First-principles data

Formula; Theory; Remark; Result
gas-phase reaction BMe3(NH3) → BMe3 + NH3; ωB97M-V//PBE0-D3(BJ); this method missed its lab check; "bond dissociation enthalpy at 298 K 55.0 kJ mol⁻¹; ΔG_rxn at 298 K and 1 bar 3 kJ mol⁻¹; ΔG_rxn at 500 K and 1 bar -30 kJ mol⁻¹; ΔG_rxn at 700 K and 1 bar -61 kJ mol⁻¹"
the gas-phase reaction GeH3(NEt2) → GeH3 + NEt2; PBE0-D3(BJ); not checked against measurements; "bond dissociation enthalpy at 298 K 274.8 kJ mol⁻¹; ΔS of reaction at T = 298 K and p = 1 bar 170 J/(mol K)"
gas-phase reaction MoO(OiPr)4 → MoO(OiPr)3 + OiPr; ωB97M-V//PBE0-D3(BJ); not checked against measurements; "bond dissociation enthalpy at 298 K 262.3 kJ mol⁻¹; ΔG_rxn at 298 K and 1 bar 197 kJ mol⁻¹; ΔG_rxn at 500 K and 1 bar 151 kJ mol⁻¹; ΔG_rxn at 700 K and 1 bar 105 kJ mol⁻¹"
gas-phase reaction Ti(C5Me5)(NEtMe)3 → Ti(C5Me5)(NEtMe)2 + NEtMe; ωB97M(2)//PBE0-D3(BJ); not checked against measurements; bond dissociation enthalpy at 298 K 284.0 kJ mol⁻¹
gas-phase reaction Ga(NMe2)(OiPr)2 → Ga(NMe2)(OiPr) + OiPr; CCSD(T)//PBE0-D3(BJ); not checked against measurements; bond dissociation enthalpy at 298 K 390.9 kJ mol⁻¹
gas-phase reaction SiCl2(PH3) → SiCl2 + PH3; ωB97M(2)//PBE0-D3(BJ); not checked against measurements; bond dissociation enthalpy at 298 K 28.7 kJ mol⁻¹
gas-phase reaction NH2Cl → NHCl + H; ωB97M(2)//PBE0-D3(BJ); not checked against measurements; bond dissociation enthalpy at 298 K 384.4 kJ mol⁻¹
gas-phase reaction Pb(NMe2)3 → Pb(NMe2)2 + NMe2; ωB97M-V//PBE0-D3(BJ); not checked against measurements; "bond dissociation enthalpy at 298 K 51.2 kJ mol⁻¹; ΔG_rxn at 298 K and 1 bar -3 kJ mol⁻¹; ΔG_rxn at 500 K and 1 bar -39 kJ mol⁻¹; ΔG_rxn at 700 K and 1 bar -74 kJ mol⁻¹"